First-principles data

r2SCAN+rVV10 predicts that Sr$_3$In$_2$As$_4$ (C2/c) (at 300 K) has a median free path of the heat carriers of 20 nm, a v$_{median}$ of heat-carrying phonons of 2.1 km/s and a median relaxation time of heat-carrying phonons of 8.0 ps. r2SCAN gives Ca2La2MgTi3O12 (P1) (remark: signs depend on the cell's orientation) a piezoelectric coefficient e31 of -0.25 C/m², a piezoelectric coefficient e32 of 0.08 C/m², a piezoelectric coefficient e33 of 0.65 C/m², a piezoelectric coefficient e34 of 0.37 C/m², a piezoelectric coefficient e35 of 0.93 C/m² and a piezoelectric coefficient e36 of 0.04 C/m². HSE06 gives InSb$_3$F$_{18}$ (P$\bar{3}$c1) a high-frequency dielectric constant ε$_∞$ of 2.14, a refractive index n of 1.46, a linear birefringence of 0.001, a R (below E$_g$) of 0.035 and a high-frequency polarizability α$_∞$ of 19.3 Å³ per formula unit. r2SCAN + SOC gives SrSnSe$_2$ (Cm) (remark: The undoped crystal's own electrons and holes change the coefficient by 10 μV/K or more up to 10¹⁸ per cm³ at 600 K and up to 10¹⁹ at 900 K, and the second set's often at heavier doping and lower temperature too. Those values hang on the gap, and on giving electrons and holes the same relaxation time. r2SCAN usually makes a gap too narrow. HSE06 gives these bands a gap of 0.62 eV) a 300 K undoped thermopower along the axis of third-highest σ of 423 μV K⁻¹, a 600 K undoped thermopower along the axis of third-highest σ of 286 μV K⁻¹ and a 900 K undoped thermopower along the axis of third-highest σ of 205 μV K⁻¹.